{"compound": "Ba₂AsCl(0001) surface", "space_group": "R3̄m, no. 166", "method": "r2SCAN", "surface energy [J m⁻²]": 0.3}
{"compound": "ZnMgS₂(110) surface", "space_group": "Pna2₁, no. 33", "method": "r2SCAN+rVV10", "surface energy [J m⁻²]": 0.7}
{"compound": "AlI₃Cl₄(110) surface", "space_group": "Pmn2₁, no. 31", "method": "r2SCAN+rVV10", "remark": "perhaps lowered by a distortion", "surface energy [J m⁻²]": 0.1}
{"compound": "rubicline (AlRbSi₃O₈)", "system": "(010) face", "method": "r2SCAN", "surface energy [J m⁻²]": 1.3}
{"compound": "Cu2ZnSiSe3S", "space_group": "Cm", "system": "(010) surface", "method": "r2SCAN+rVV10", "surface energy [J m⁻²]": 0.7}
{"compound": "Al₄Zn₂Na(110) surface", "space_group": "Cmmm, no. 65", "method": "r2SCAN", "surface energy [J m⁻²]": 0.8}
{"compound": "YSiH(130) surface", "space_group": "Cmcm, no. 63", "method": "r2SCAN", "surface energy [J m⁻²]": 1.0}
{"compound": "AuNaTe(112̄0) surface", "space_group": "P6₃/mmc, no. 194", "method": "r2SCAN+rVV10", "surface energy [J m⁻²]": 0.4}
{"compound": "WTaB(111) surface", "space_group": "Cmcm, no. 63", "method": "r2SCAN", "surface energy [J m⁻²]": 3.4}
{"compound": "Cu₃PSe₃S(010) surface", "space_group": "Cm, no. 8", "method": "r2SCAN", "surface energy [J m⁻²]": 0.5}
{"compound": "TeO3", "space_group": "R-3c", "system": "(02-21) surface", "method": "r2SCAN", "surface energy [J m⁻²]": 1.4}
{"compound": "PbHg₅(101) surface", "space_group": "Pmmn, no. 59", "method": "r2SCAN+rVV10", "surface energy [J m⁻²]": 0.5}
{"compound": "ErAl3(BO3)4", "space_group": "R32", "system": "(10-11) surface", "method": "r2SCAN", "surface energy [J m⁻²]": 1.1}
{"compound": "Pb3GeO8", "space_group": "Immm", "system": "(010) surface", "method": "r2SCAN", "surface energy [J m⁻²]": 0.8}
{"compound": "Ag3SbS4", "space_group": "Pmn21", "system": "(110) surface", "method": "r2SCAN+rVV10", "remark": "perhaps lowered by a distortion", "surface energy [J m⁻²]": 0.3}
{"compound": "Ni4Si", "space_group": "Cmmm", "system": "(131) surface", "method": "r2SCAN", "surface energy [J m⁻²]": 2.2}